First-principles data

hybrid DFT (HSE06) predicts that lithium auride (P4/nmm, #129) (superlattice period 4 + 4) has a calculated bandgap of 0.0 eV.